DFT (PBEsol) run on 6-atom Mg cluster on the Ru(0001) surface, lowest-lying isomer found, unreacted with the support (remark: the same calculation in r2SCAN+rVV10 missed its lab check) finished: energy released per atom when isolated adatoms aggregate into the cluster (positive if exothermic) = -0.13 eV, binding energy of one atom to the rest of the adsorbed cluster, relative to an isolated adatom (positive if bound) = -0.14 eV, formation energy per metal atom (reference: bulk metal) = -0.75 eV, E_b = (E_slab + n E_atom − E_cluster/slab)/n = 2.47 eV, E_frag (4 + 2 atoms, fragments adsorbed) = -0.17 eV, E_frag (3 + 3 atoms, fragments adsorbed) = -0.18 eV
r2SCAN+rVV10 run on Be/Sn co-doped rocksalt AlN with 8.33% Be and 8.33% Sn on the cation sites, zero stress, one Al40Be4Sn4N48 special quasirandom structure (SQS) (remark: not checked against measurements) finished: cell length a = 4.086 Å
HSE06 on r2SCAN geometries run on amorphous form of Ga2O3, O atom (bonded to 3 Ga; 3.00 Å from the defect) at an O vacancy (charge 0; the missing O was bonded to 3 Ga; nearest metals Ga at 1.4 Å, Ga at 1.6 Å, Ga at 2.3 Å, Ga at 3.1 Å and Ga at 3.6 Å) (remark: such values missed their lab check; a learned potential made the glass) finished: NQCC C_Q for ¹⁷O = 5.10 MHz
HISS run on O vacancy with extra NH, near the a-Al2O3/a-SiO2 interface, in the amorphous Al2O3, 0.6 Å away from interface 1 (remark: one site in one model; the same calculation in HSE06 missed its lab check) finished: thermodynamic charge-state transition energy (+1/0) measured from the valence band top of amorphous Al2O3 = 1.84 eV
HSE06 ΔSCF on r2SCAN geometries run on a-GaZnO (Ga:Zn = 1:1), Ga atom (with a share of the trapped electrons; neighbours O at 1.83, 1.99 and 1.99 Å; nearest metal Zn at 2.52 Å; 3.05 Å from the defect) at interstitial H (charge -1; as a hydroxyl; nearest metals Zn at 2.3 Å, Zn at 2.5 Å, Zn at 2.6 Å, Zn at 2.6 Å and Ga at 2.8 Å) (remark: not checked against measurements; a learned potential made the glass; metals trap two of the electrons; without the cell's charged background, about 0.2 eV higher per unit of positive charge) finished: Ga 2p core-level shift (CLS) from the mean Ga binding energy in the pristine film = -0.67 eV
HSE06 ΔSCF on r2SCAN+rVV10 geometries run on bare (0001) face of beta-Si3N4, N atom (bonded to 2 C and Zr) of intact adsorbed Zr(NMe2)4, θ = 0.67 nm⁻² (remark: not checked against measurements; the surface is metastable, as it has a lower form; partly dissociated, with a bond stretched by over 18%) finished: change in N 1s binding energy from that of N bonded to 2 C and Zr in tetrakis(dimethylamino)zirconium vapour = 0.53 eV
G0W0@ωB97X-D3(BJ)//ωB97X-D3(BJ) run on gaseous SbCl3(SMe2), name: trichloro(dimethyl sulfide)antimony (remark: not checked against measurements) finished: binding energy of occupied level 8 counted down from the HOMO, degenerate levels counted once = 13.6 eV, binding energy of occupied level 9 counted down from the HOMO, degenerate levels counted once = 14.9 eV, binding energy of occupied level 10 counted down from the HOMO, degenerate levels counted once = 15.3 eV, binding energy of occupied level 11 counted down from the HOMO, degenerate levels counted once = 15.9 eV, binding energy of occupied level 12 counted down from the HOMO, degenerate levels counted once = 17.9 eV, binding energy of occupied level 13 counted down from the HOMO, degenerate levels counted once = 20.2 eV
rev-vdW-DF2 run on adsorbed Si atom on the Cu(100) surface, 1.7 silicon atoms per square nanometre, energetically most favourable site finished: maximum host-atom displacement = 0.11 Å, strain energy in the host matrix = 0.08 eV